Calculated properties

ωB97M-V//r2SCAN+rVV10 run on Cl/NH-terminated β-Si3N4(0001) (6.0 Cl nm⁻², 6.0 NH nm⁻²), reaction aniline → NHPh* + H* (by N-H scission, opening one of the surface's Si-N bonds), 1.50 nm² supercell (remark: r2SCAN+rVV10 missed its lab check on barriers; a higher saddle may lie on the way) finished: activation barrier (from the adsorbed state) = 2.81 eV, transition-state energy (relative to the separated reactants) = 2.35 eV
RPBE//r2SCAN+rVV10 run on bare W(110) surface, reaction Ru(EtCp)2 → C14H17Ru* + H* (by C-H scission; Ru(EtCp)2 = bis(ethylcyclopentadienyl)ruthenium), 1.13 nm² supercell (remark: r2SCAN+rVV10 missed its lab check on barriers; crowded by its periodic images; the adsorbed molecule has a nearly broken bond) finished: activation barrier (from the adsorbed state) = 0.33 eV
r2SCAN+rVV10 run on silicon (110) passivated with hydrogen except at the sites involved, reaction Si2H5* + H* → SiH2* + SiH4(g) (elimination from an adsorbed fragment; the group's SiH3 leaves with the other site's H, and its Si atom bonds to that site) at two bonded surface atoms (Ge-Si2H5 and Ge-H), 1.25 nm² supercell (remark: not checked against measurements; a lower path may exist) finished: activation barrier = 2.67 eV, reverse barrier (from the adsorbed products) = 1.28 eV
HSE06-D3(BJ)//r2SCAN+rVV10 with a ωB97M-V cluster correction run on F-Si(110) surface with each top Si atom singly terminated, etch step (*Si)SiF3 + HF(g) → *SiH + SiF4(g) (HF breaking the last Si-Si back bond; once the site has reacted with 2 F2), 1.25 nm² surface cell (remark: r2SCAN+rVV10 missed its lab check on barriers; a higher saddle may lie on the way; a lower path may exist) finished: activation barrier (from the adsorbed state) = 1.92 eV, transition-state energy (relative to the separated reactants) = 1.74 eV, overall barrier (largest rise from any state to a later one, desorption included) = 1.92 eV
ωB97M-V//r2SCAN+rVV10 run on α-cristobalite SiO2(101) with 4.9 single Si-OH groups per nm², reaction O-HfCl3* + tBuOH → O-HfCl2(OtBu)* + HCl (co-reactant's ligand exchange; following O-H* + HfCl4 → O-HfCl3* + HCl; the grafted Hf is bonded to one O and one OH of the surface), 1.63 nm² surface cell (remark: r2SCAN+rVV10 missed its lab check on barriers) finished: activation barrier (from the adsorbed state) = 0.99 eV, transition-state energy (relative to the separated reactants) = -0.24 eV, reverse barrier (from the adsorbed products) = 0.05 eV, overall barrier (largest rise from any state to a later one, desorption included) = 1.26 eV
r2SCAN+rVV10 run on hydroxylated monoclinic-phase ZrO2 (-111), bridging OH site density 4.5 per nm², reaction O-Zr(NMe2)3* → O-Zr(NMe2)(NMeCH2)* + HNMe2 (hydrogen transfer between ligands; following O-H* + Zr(NMe2)4 → O-Zr(NMe2)3* + HNMe2; the grafted Zr is bonded to two O of the surface), 1.33 nm² surface cell (remark: not checked against measurements) finished: activation barrier = 1.59 eV, reverse barrier (from the adsorbed products) = 0.61 eV, overall barrier (largest rise from any state to a later one, desorption included) = 2.22 eV
r2SCAN+rVV10 run on 4H-SiC(11-20) that is otherwise covered with H, reaction BH3(g) → BH2* + H* (dissociative adsorption; BH2 goes to the C atom and H to the Si atom) at two bonded surface atoms (bare Si and bare C), 1.07 nm² surface cell (remark: this method missed its lab check on barriers; no saddle was found; the barrier from the intact adsorbed state is unknown) finished: activation barrier (from the start of the path) = 0.00 eV
RPBE//r2SCAN+rVV10 run on otherwise H-terminated Ge(001)-(2×1), reaction SnH4(g) → SnH3* + H* (dissociative adsorption) at the two atoms of one dimer (bare Ge and bare Ge), 2.56 nm² surface cell (remark: r2SCAN+rVV10 missed its lab check on barriers) finished: activation barrier (from the adsorbed state) = 0.04 eV, transition-state energy (relative to the separated reactants) = 0.20 eV, reverse barrier = 1.48 eV, overall barrier (largest rise from any state to a later one) = 0.20 eV
r2SCAN+rVV10 run on clean anatase TiO2(101), ligand transfer O* + SO2Cl2 → O-SO2Cl* + Cl*, which hands Cl to a top Ti atom (originally bonded to 5 O), 1.55 nm² surface cell (remark: not checked against measurements) finished: activation barrier (from the adsorbed state) = 1.12 eV, transition-state energy (relative to the separated reactants) = 0.45 eV, reverse barrier = 2.09 eV, overall barrier (largest rise from any state to a later one) = 1.12 eV
HSE06-D3(BJ)//r2SCAN+rVV10 run on hydroxylated m-HfO2(-111), OH_t = 2.3 nm⁻² and OH_br = 2.3 nm⁻² (t = terminal, br = bridging), reaction O-H* + SiMe2(NMe2)2 → O-SiMe2(NMe2)* + HNMe2 (first ligand exchange), 1.31 nm² surface cell (remark: r2SCAN+rVV10 missed its lab check on barriers; a higher saddle may lie on the way; a lower path may exist; the barrier may be largely the molecule's release from another site) finished: activation barrier (from the adsorbed state) = 1.05 eV, transition-state energy (relative to the separated reactants) = -0.42 eV, overall barrier (largest rise from any state to a later one, desorption included) = 1.05 eV
r2SCAN+rVV10 run on pristine (100) surface of TiN, reaction Ru(dmbd)(CO)3 → Ru(dmbd)(CO)2* + CO* (Ru(dmbd)(CO)3 = tricarbonyl(2,3-dimethylbutadiene)ruthenium) at a full inhibitor layer of trimethoxy(propyl)silane (bound by Si(nPr)(OMe)3 → SiC5H13O2* + CH3O*; 1.7 per nm²), 1.78 nm² supercell (remark: not checked against measurements; an unconfirmed saddle; its electronic state is in doubt) finished: activation barrier (from the adsorbed state) = 1.53 eV
rev-vdW-DF2//r2SCAN+rVV10 run on bare Ru(0001) surface, reaction MeSH → CH3S* + H* (by C-H scission; MeSH = methanethiol), 1.01 nm² supercell (remark: r2SCAN+rVV10 missed its lab check on barriers) finished: activation barrier (from the adsorbed state) = 0.61 eV, transition-state energy (relative to the separated reactants) = -0.96 eV